Calculated properties

Crystal, Case, Method, Remark, Ionization potential (IP) [eV]
Br1 Ge1 I1, free-standing 2D crystal, DFT-PBE, doubtful, 6.27
Ge1 S8 Sb4 Sn1, free-standing 2D crystal, DFT (LDA), -, 5.59
Cl1 P1 Zn2, free-standing 2D crystal, PBEsol+D3(BJ), doubtful, 3.85
Hf1 S1 Se1, free-standing 2D crystal, HSEsol, -, 6.31
BiSb5Se9, sheet, HSE06@PBE, -, 5.66
S1 Sb8 Se6 Te5, free-standing 2D crystal, PBE+D3(BJ), doubtful, 4.41
Bi1 Sb1 Se3, free-standing 2D crystal, DFT-PBE, -, 5.47
Bi1 S4 Sb1 Sn1, free-standing 2D crystal, DFT-PBEsol, doubtful, 5.77
Pd1 Pt1 S2 Se2, "free-standing 2D crystal, uniaxially strained by +1.5% along a shortest lattice vector", SCAN, -, 5.55
ordered In₀.₅Ga₀.₅S, "free-standing 2D crystal, uniaxially strained by +0.5% along a shortest lattice vector", DFT-PBE, -, 6.30
SnGeSe4, "sheet, -1.2% biaxial strain in its plane", SCAN, -, 5.85
ordered InSe₀.₅S₀.₅, free-standing 2D crystal, DFT-PBE, doubtful, 6.25